formula  symmetry  case  theory  remark  result  lab value
diamond-cubic Ge  Fd-3m  Mn on Ge's site  r2SCAN with HSE06 band edges  an unsure finite-size correction; not converged with the cell's size; spin-orbit coupling matters here, and is left out; less sure for a partly filled d or f shell; this method missed its lab check  (0/1-) CTL above the VBM 0.17 eV; (0/1-) CTL below the CBM 0.59 eV  Ge (Fd-3m): defect level above the valence band = 0.16 eV (for Mn, 300 K, acceptor), defect level below the conduction band = 0.37 eV (for Mn, acceptor, Hall and photoconductivity)
monoclinic As2Se3  #14  antimony atom occupying a selenium lattice site, 4e Wyckoff site, 2 As neighbours, mean distance 2.45 Å  HSE06  a charge may not be stable; not checked against measurements  (3+/1+) CTL above the VBM 0.06 eV; (3+/1+) CTL below the CBM 2.00 eV  -
Si_W point defect in suspended monolayer 2H-WS2  -  -  rev-vdW-DF2  such values missed their lab check  (1+/0) CTL above the VBM -0.03 eV; (1+/0) CTL below the CBM 1.90 eV; (+1/0) transition level referenced to vacuum -5.96 eV; (0/1-) CTL above the VBM 0.99 eV; (0/1-) CTL below the CBM 0.87 eV; (0/-1) transition level referenced to vacuum -4.94 eV  -
aluminum adatom on a single layer of InSe in vacuum, with no substrate  -  -  r2SCAN+rVV10  a shallow level, mostly set by the cell's size; depends on the cell's size; the same atoms are lower as another defect; such values missed their lab check  (1+/0) CTL above the VBM 1.71 eV; (1+/0) CTL below the CBM 0.36 eV; (+1/0) transition level referenced to vacuum -4.56 eV  -
tetragonal perovskite BaTiO3  -  arsenic atom occupying an oxygen lattice site, substitutional site 1b, coordination number 2 with Ti ligands, mean bond length at the site 2.05 Å  r2SCAN with HSE06 band edges  the perfect host is probably unstable at 0 K; an unsure finite-size correction; the host's gap is unsure; this method missed its lab check  (5+/3+) CTL above the VBM 1.53 eV; (5+/3+) CTL below the CBM 1.78 eV  -
Al7BN8  #8  germanium atom occupying an aluminum lattice site, ordered alloy, Wyckoff position 4b, coordinated by 4 N at an average distance of 1.88 Å  DD-RSH-CAM  a charge may not be stable; the carriers may be the host's own; this method missed its lab check  (1-/2-) CTL above the VBM 5.63 eV; (1-/2-) CTL below the CBM 0.28 eV  -
polar orthorhombic HfO2  #29  ruthenium interstitial  DD-RSH-CAM  a lower state may be missing; less sure for a partly filled d or f shell; the carriers may be the host's own; a charge may not be stable; this method missed its lab check  (5+/4+) CTL above the VBM 1.00 eV; (5+/4+) CTL below the CBM 6.10 eV  -
Ir atom inserted into amorphous Al2O3  -  averaged over cells with only the lowest-energy site of each counted  DD-PBE0 on r2SCAN geometries  not checked against measurements; a learned potential made the glass  (3+/2+) CTL above the VBM 2.81 eV; (2+/1+) CTL above the VBM 3.50 eV; (1+/1-) CTL above the VBM 4.66 eV  -
monoclinic Ga2O3  -  arsenic atom occupying an oxygen lattice site, 4-fold Ga-coordinated O site, mean distance 2.01 Å, total magnetic moment 0 μB for q = +3 and 1 μB for q = +2, metastable configuration for q = +2  r2SCAN  it has rearranged away from the named sites; one charge is never the lowest (negative U); this method missed its lab check  (3+/2+) CTL above the VBM 2.50 eV; (3+/2+) CTL below the CBM 0.53 eV  -
cubic diamond (C)  -  nickel substitutional, ground-state structure at each charge state q  r2SCAN  the spin is unsure  (1+/0) CTL above the VBM 1.09 eV; shift per unit pressure of the (+1/0) defect level measured from the valence band edge, ET − EV 2 meV/GPa; pressure dependence of the (+1/0) level depth below EC, d(EC − ET)/dP 3 meV/GPa  -
S adatom adsorbed above the outer Se atomic plane of free-standing monolayer Janus 2H-WSSe  -  -  r2SCAN+rVV10  the same atoms are lower as another defect; such values missed their lab check  (0/1-) CTL above the VBM 2.13 eV; (0/1-) CTL below the CBM -0.28 eV; (0/-1) transition level referenced to vacuum -3.53 eV  -
an extra Ga atom in organosilicate glass (SiCOH) with one methyl group to three Si  -  mean over cells' lowest sites  r2SCAN+rVV10 on r2SCAN geometries  not checked against measurements; the glass is a bond-switching model  (1+/0) CTL above the VBM 4.38 eV  -
an extra Ga atom in amorphous sp²-bonded BN  -  mean over cells' lowest sites  HSE06 on r2SCAN geometries  not checked against measurements; the glass is a bond-switching model; charge or spin leaves the guest in some cells; an electronic state is unsure; a charge between them is left out, as it didn't stay on the guest; inside a band  (3+/1+) CTL above the VBM -0.30 eV  -
bixbyite In2O3  Ia-3  Rh on In's site, in its lowest form at each charge  r2SCAN  not checked against measurements  (2+/1+) CTL above the VBM 0.13 eV; shift per unit pressure of the (+2/+1) defect level measured from the valence band edge, ET − EV -13 meV/GPa; pressure dependence of the (+2/+1) level depth below EC, d(EC − ET)/dP 46 meV/GPa  -
anatase (TiO2)  -  lithium interstitial  HSE06 + a hydrogenic model with r2SCAN's band mass  a lower state may be missing; the host's gap is unsure; this method missed its lab check  (1+/0) CTL above the VBM 3.68 eV; (1+/0) CTL below the CBM 0.00 eV  -
periclase (MgO)  -  gold interstitial  r2SCAN with HSE06 band edges  a lower state may be missing; spin-orbit coupling matters here, and is left out; less sure for a partly filled d or f shell; a charge may not be stable; the host's gap may be too narrow  (1+/0) CTL above the VBM 5.18 eV; (1+/0) CTL below the CBM 1.35 eV; (0/1-) CTL above the VBM 5.24 eV; (0/1-) CTL below the CBM 1.30 eV  -